Simulation summary

α-cristobalite SiO<sub>2</sub>(101) surface with 2.4 OSi(CH3)3 and 2.4 OH groups per nm², surface C atom (bonded to 3 H, and to C of the adsorbate; 0.2 Å below the adsorbate-free surface's top heavy atom) beside reacted acetic acid (turned into C3H7O2 (with CH3 from the slab, on Si)), θ = 0.61 nm⁻² / r2SCAN+rVV10 (remark: one of several forms of this termination; other products may be lower) / bond length C-H 1.09 Å / bond length C-C (to the adsorbate) 1.52 Å